Crystal & Symmetry & Theory & Result \\
\hline
Sc4NiBi2 & I4/mcm & DFT-r2SCAN & mean Bader charge (Sc) 1.42 e; mean Bader charge (Ni) -2.36 e; mean Bader charge (Bi) -1.66 e \\
La4Rh2Ag5 & P2/m & DFT-r2SCAN & mean Bader charge (La) 1.41 e; mean Bader charge (Rh) -1.23 e; mean Bader charge (Ag) -0.63 e \\
Er2CuGe4O12 & P-1 & r2SCAN+U & mean Bader charge (Er) 2.27 e; mean Bader charge (Cu) 1.29 e; mean Bader charge (Ge) 2.49 e; mean Bader charge (O) -1.32 e \\
BiZr3F15 & P-1 & DFT-r2SCAN & mean Bader charge (Bi) 2.38 e; mean Bader charge (Zr) 2.92 e; mean Bader charge (F) -0.74 e \\
NbRu3Ga2 & P4/mmm & DFT-r2SCAN & mean Bader charge (Nb) 1.34 e; mean Bader charge (Ru) -0.77 e; mean Bader charge (Ga) 0.48 e \\
TlInSiF6 & P3m1 & DFT-r2SCAN & mean Bader charge (Tl) 0.91 e; mean Bader charge (In) 0.97 e; mean Bader charge (Si) 3.41 e; mean Bader charge (F) -0.88 e \\
BaCrS3 & Pnma & DFT-r2SCAN & mean Bader charge (Ba) 1.55 e; mean Bader charge (Cr) 1.39 e; mean Bader charge (S) -0.98 e \\
CaBiNiO(PO4)2 & Pnma & r2SCAN+U & mean Bader charge (Ca) 1.69 e; mean Bader charge (Bi) 2.26 e; mean Bader charge (Ni) 1.42 e; mean Bader charge (P) 3.86 e; mean Bader charge (O) -1.45 e \\